Calculated properties

DFT-r2SCAN run on BiMg3Y4 (space group R-3m, No. 166), (11-20) facet, film thickness 13.3 Å finished: work function φ = 3.7 eV
N12 run on Co2Ni8Zn (space group C2/m, No. 12), (100) facet, film thickness 18.2 Å finished: work function φ = 4.2 eV
HSE12s run on In2Ti3 (space group R-3m, No. 166), (0001) facet, film thickness 4.9 Å (remark: doubtful) finished: work function φ = 4.3 eV
DFT-PBEsol run on RhCoPt2 (space group R-3m), (11-20) surface, 6.7 Å film finished: work function φ = 4.9 eV
DFT-HSE06 run on Cl4ORuTl (space group C2/m, No. 12), 2D slab, 2-layer-thick film (remark: doubtful) finished: work function φ = 7.1 eV
DFT-PBEsol run on InPt2SbSr (space group P21/m, No. 11), (010) facet, film thickness 4.5 Å finished: work function φ = 3.2 eV
DFT-PBEsol run on FeGeNb (space group Pnma, No. 62), (010) facet, film thickness 5.7 Å finished: work function φ = 4.4 eV
r²SCAN+D3(BJ)-ATM run on V2Al3 (space group P4132), (001) surface, 6.6 Å film finished: work function φ = 4.3 eV
DFT-r2SCAN run on AgInSn (space group F-43m, No. 216), (110) facet, film thickness 11.7 Å finished: work function φ = 4.3 eV
HSE06+D3(BJ) run on Nb2S8SnTi (space group Cm, No. 8), 2D slab, 2-layer-thick film finished: work function φ = 6.0 eV
DFT-r2SCAN run on Y4SnC2Bi (space group P-6m2), (11-20) surface, 3.6 Å film finished: work function φ = 2.5 eV
DFT-r2SCAN run on Al2CoTi, (11-20) surface slab, thickness: approx. 8 Å, indexing: ordered cell, substitution: Ga for outermost Al (remark: doubtful: the run may have ended in a false, metastable or unconverged electronic or spin state) finished: work function φ = 3.8 eV